DFT results

unsupported (011) nanosheet comprising 3 cationic layers of m-Hf0.5Zr0.5O2 (P21/c), alternating Hf and Zr planes, bare surfaces by r2SCAN+rVV10 (remark: not checked against measurements) → effective co-ordination number of cation layer 1, counting inwards from the face whose vacuum level is higher 5.0, effective co-ordination number of cation layer 2, counting inwards from the face whose vacuum level is higher 5.8, effective co-ordination number of cation layer 3, counting inwards from the face whose vacuum level is higher 4.5
free-standing (210) slab of antipolar orthorhombic (Pbca) HfO2 with 5 cation layers, pristine surface, indexed using lattice parameters 10.0, 5.2 and 5.0 Å by r2SCAN+rVV10 (remark: not checked against measurements) → effective co-ordination number of cation layer 1, counting inwards from the face whose vacuum level is higher 4.6, effective co-ordination number of cation layer 2, counting inwards from the face whose vacuum level is higher 6.7, effective co-ordination number of cation layer 3, counting inwards from the face whose vacuum level is higher 6.9, effective co-ordination number of cation layer 4, counting inwards from the face whose vacuum level is higher 6.7, effective co-ordination number of cation layer 5, counting inwards from the face whose vacuum level is higher 5.3